Computed values

the reaction Mo(CH2CHCH2)Cp(CO)2* → Mo(CH2CHCH2)(CO)2* + (Cp)* on Mo(110) precovered with 1.1 (Cp) per nm² (A = 1.75 nm²) was studied in rev-vdW-DF2 (remark: this method missed its lab check on clean surfaces' barriers; the saddle has no imaginary mode on a rigid slab; a lower path may have been missed; DFT didn't follow the whole path), where its saddle-point energy with respect to the gaseous reactant equals -3.17 eV.
Within RPBE//rev-vdW-DF2, HCHO(ads) → HCO(ads) + H(ads) on Ru(0001) with 1.3 nm⁻² of preadsorbed 1,5-cyclooctadiene (1.59 nm² cell, cod: 1,5-cyclooctadiene) (remark: any barrier to entering the layer is left out) is found to have a saddle-point energy with respect to the gaseous reactant of -0.37 eV.